Simulation summary

Sn6Se5Te (P-3m1) by r²SCAN => heat of formation -0.38 eV atom⁻¹
Pb2Mg2SeTe3 (P-4m2) by PET-OMAD-S (machine-learned potential) (remark: without LO-TO splitting) => ω_max(Γ) 248 cm^-1
Sn₄HfS₈Se₂ (C2/m), (001)-plane biaxial strain: -3% by r2SCAN+D3(BJ) => E_strained − E_unstrained 12.88 meV/atom, average in-plane stress (tensile positive) -3.001 GPa
carbon ditelluride (CTe₂) (P4₂/mnm) by rev-vdW-DF2 => hole effective mass mh* harmonically averaged over directions 0.455 m_0
D022 Mn3Ga (I4/mmm) by AM05 (remark: not the ground state) => magnetic moment per atom 1.18 μ_B/atom [experiment: saturation moment per atom 0.25 μB (tetragonal D0_22, approximate value)]
Ag₃NO₃Se (R3c), [11̄00] axis strained uniaxially by +0.5% by GGA-PBEsol => computed minimum vertical band gap 0.671 eV
MgZn7S8 (I-42m) by r²SCAN => calculated density 3.850 g/cm^3, mean distance to the closest neighbouring atom 2.341 angstrom, unit-cell parameter a 5.420 angstrom, unit-cell parameter c 21.68 angstrom, avg. NN distance at the S site (4 neighbors) 2.347 angstrom
ReMo₄S₉Te (Cm), (001)-plane biaxial strain: -2.4% by rVV10 => average DOS within approximately ±0.4 eV of the Fermi level 0.468 states/eV per atom, spin polarization near the Fermi level 2.31 %, max. atomic spin moment ms 0.069 μB, E_strained − E_unstrained 7.361 meV/atom, average in-plane stress (tensile positive) -2.098 GPa